crystal; space group; case; theory; remark; result
In-Ga-Zn oxide (amorphous, 2:1:1 metal atomic ratio); -; "O atom (bonded to 2 Ga and 1 Zn; 2.72 Å from the defect) at an O vacancy holding one H (charge +1; as H on metal; the missing O was bonded to 2 In and 2 Zn; nearest metals Zn at 1.8 Å, Zn at 2.0 Å, In at 2.3 Å, In at 2.6 Å and Ga at 3.4 Å)"; HSE06 on r²SCAN geometries; "such values missed their lab check; a learned potential made the glass"; electric quadrupole coupling constant C_Q of the O-17 nucleus 4.45 MHz
free-standing (111) slab of polar orthorhombic (Pca21) Hf₀.₅Zr₀.₅O₂ with 5 cation layers; -; polar axis along c, alternating Hf and Zr planes, 5 H₂O adsorbed per 45 Å² surface cell on each side; one-shot HSE06 on r²SCAN+rVV10 orbitals and geometries; "not checked against measurements; some molecules are loosely bound and turn easily; sensitive to the arrangement of H; the k-mesh can miss a band edge"; "ionization energy at the positive polar face 4.79 eV; IE of the P⁻ face 7.40 eV; electron affinity (EA) on the face with positive polarisation charge 0.67 eV; electron affinity (EA) on the face with negative polarisation charge 3.27 eV; calculated E_gap (counting any surface states) 4.13 eV"
TaN; P-6m2; W migration by the vacancy mechanism, on Ta's site, paired with a vacancy of Ta; DFT-r2SCAN; "not checked against measurements; activation energies built on it missed their lab check"; "energy barrier for migration parallel to [001] 3.88 eV; E_m (3D), upper bound 4.19 eV; highest saddle-point energy for solute jumps, relative to the most stable solute–vacancy pair 2.19 eV"
two-atom system of uncharged Ar and K in free space; -; lowest potential curve found, separated-atom asymptote set to zero; scalar-relativistic ωB97M-V; not checked against measurements; "potential energy of interaction with the atoms 2.8 Å apart 0.260 eV; potential energy of interaction with the atoms 3 Å apart 0.151 eV; potential energy of interaction with the atoms 3.25 Å apart 0.089 eV; potential energy of interaction with the atoms 3.5 Å apart 0.059 eV"
H loss from C₂H₂* to give CHC* and H* on Si-terminated C49-TiSi₂(021) (a axis shortest, b axis longest); -; -; r²SCAN+rVV10//rev-vdW-DF2; the same calculation in rev-vdW-DF2 missed its lab check; "E_a from the adsorbed reactant 0.59 eV; transition-state level on the energy profile, with the gas-phase reactant as zero -2.03 eV"
wurtzite-type ZnO with magnesium substituted on 66.7% of the cation sites; -; film orientation (0001), -3% biaxial strain, Mg₃₂Zn₁₆O₄₈ simulation cell, one quasi-random structure; DFT (LDA); not checked against measurements; piezoelectrically stiffened longitudinal sound velocity along the c axis 8.13 km/s
crystalline Si₃Ge (P-4m2) with 7.5×10²⁰ cm⁻³ of N impurities at 2.08% Si-site occupancy; -; ordered alloy, periodic array of neutral dopants, site beside 4 Si, at the undoped r2SCAN lattice, site symmetry m, no spin-orbit coupling; TASK on r²SCAN geometries; not checked against measurements; calculated E_C − E_V of the undoped host 0.756 eV
wurtzite-type Al₀.₆₇Sc₀.₃₃N with yttrium substituted on 16.7% of the cation sites; -; film orientation (0001), -3% biaxial strain, single quasi-random Al₂₄Sc₁₆Y₈N₄₈ supercell, mono-domain; r²SCAN+rVV10; not checked against measurements; "e33 2.02 C/m2; e31 -0.80 C/m2; e15 -0.51 C/m2; piezoelectric modulus e31,f of a laterally clamped film -2.05 C/m2"
polar Pca2₁ phase of ZrO₂ with 6.25 cat.% Ca and 6.25 cat.% W; -; no applied stress, random alloy modelled by one Zr₂₈Ca₂W₂O₆₄ SQS, single-domain, axis convention: 1 the longest axis, 3 parallel to P on the fluorite-referenced branch; r²SCAN+rVV10; not checked against measurements; "stiffness matrix element C11 334 GPa; stiffness matrix element C22 362 GPa; stiffness matrix element C33 352 GPa; stiffness matrix element C23 118 GPa; stiffness matrix element C13 99 GPa; stiffness matrix element C12 128 GPa"
MoCl adsorbed on Mo(110) precovered with 6.2 I per nm²; -; 1.12 nm² cell; rev-vdW-DF2; -; "shortest bond between an Mo atom of the adsorbate and an Mo atom of the surface 2.39 angstrom; internal Mo-Cl bond length of the adsorbate 2.34 angstrom"
orthorhombic W₂NiB₂; No. 71; r²SCAN geometry, a < b < c setting; DFT-r2SCAN; -; ⟨v_F⟩ 4.37 ×10⁵ m/s
wurtzite GaN; -; O–vacancy defect pair (ON–VGa), charge -1, spin 1/2, about C1 symmetry, nucleus: N with 4 Ga at 1.94 to 1.96 Å, 2.97 Å from the atom with the most spin; r²SCAN on HSE06 geometries; -; "C_Q(¹⁴N) -0.08 MHz; spin density integrated over the atom's Voronoi cell 0.036 electrons"